compound; system; theory; result
the first transition state in the aqueous cleavage of the Ge-O bond of Ge(OH)F2-OGe(OH)3 (a cluster model of GeO2) by HF2⁻; "3 further explicit waters, etchant at 1 mol/L, associative path; at this point: Ge-F forms and H transfer"; B3LYP-D4/C-PCM; "Ge–O distance to the leaving group 1.747 angstrom; magnitude of the imaginary wavenumber 56 cm⁻¹; forming Ge–F bond distance 2.945 angstrom; angle between the forming bond and the leaving-group bond 77 deg"
third transition state in the aqueous cleavage of the Ge-O bond of Ge(OH)3-OSiH3 (a cluster model of SiGe's oxide) by HF; "3 further explicit waters, etchant at 1 mol/L, associative path; at this point: Ge-O breaks"; B3LYP-D4/C-PCM; "Ge–O distance to the leaving group 2.795 angstrom; magnitude of the imaginary wavenumber 108 cm⁻¹"
first intermediate in the aqueous cleavage of the Ge-O bond of GeF3-OSiH3 (a cluster model of SiGe's oxide) by water; "3 further explicit waters, in pure water, associative path; at this point: adduct"; B3LYP-D4/C-PCM; Ge–O distance to the leaving group 1.781 angstrom
third intermediate in the aqueous cleavage of the Ge-O bond of GeCl3-OGeH3 (a cluster model of GeO2) by OH⁻; "3 further explicit waters, etchant at 1 mol/L, associative path; at this point: adduct"; B3LYP-D4/C-PCM; Ge–O distance to the leaving group 2.023 angstrom